Within hybrid DFT (HSE06), O$_{6}$SrW$_{2}$ [C2/m] is found to have a volume per atom of 14.0 Å^3/atom. Al$_{8}$Fe$_{3}$ [C2/c] was studied in DFT (r2SCAN), where its bandwidth of hyperbolic dispersion equals 0.00 eV, its CIELAB chroma C*$_{ab}$ equals 2, its perceptual lightness L* equals 75, its a* (redness/greenness) equals 2, its color coordinate b* equals 0.0 and its smallest principal value of ħω_p equals 1.25 eV. CaGaSn [P6$_{3}$/mmc] was studied in the Boltzmann equation for a metal (on r2SCAN's electron-phonon coupling, with PBEsol's spin-orbit correction), where its electron MFP at room temperature (r²SCAN, incl. SOC correction if any) equals 23.3 nm, its phonon contribution to the electrical resistivity at room temperature at the r2SCAN level, with any spin-orbit coupling (SOC) correction included equals 45.68 μΩ·cm, its 300 K resistivity of 8-nm-wide square nanowires from r2SCAN, corrected for spin-orbit interaction where applicable equals 101.2 μΩ·cm, its Drude relaxation time at room temperature (r2SCAN, with any spin-orbit correction) equals 37.8 fs, its ρ$_{max}$/ρ$_{min}$ over directions (r2SCAN, SOC-corrected where applicable) equals 1.43 and its electrical resistivity due to phonon scattering at room temperature in the direction of highest conductivity (r²SCAN plus any spin-orbit coupling correction) equals 36.49 μΩ·cm. Mg$_{3}$Nb$_{6}$O$_{11}$ [P$\bar{3}$m1] was studied in r2SCAN with the gap of HSE06, with independent particles, where its Im(ñ) of the film at 532 nm equals 0.07 and its n (film, λ = 532 nm) equals 3.23. CuGaGe$_{2}$Y$_{2}$ [P$\bar{6}$m2] was studied in DFT (r2SCAN), where its volume per atom equals 20.0 Å^3/atom. As$_{2}$MgSn$_{2}$ [R$\bar{3}$m] was studied in the bands' velocities (r2SCAN, with PBEsol's spin-orbit correction), where its Drude plasma energy at the r2SCAN level, with any correction for the spin-orbit interaction equals 3.56 eV. Within DFT (r2SCAN), AsCuGeTe [Pmn2$_{1}$] (temperature: 300) is found to have a four-phonon (4ph) share of scattering among the phonons responsible for heat transport at room temperature from the Peierls–Boltzmann equation in r2SCAN of 11.6 %, a cutoff MFP giving half of the total lattice thermal conductivity at room temperature by the BTE with the r2SCAN meta-GGA of 99.9 nm and a relative increase in r²SCAN κ$_{lat}$ at room temperature on removing phonon-isotope scattering of 2.3 %. Within DFT (r2SCAN), Hf$_{2}$ScSn [Cmcm] is found to have a magnetic moment per atom of 0.00 μ_B/atom.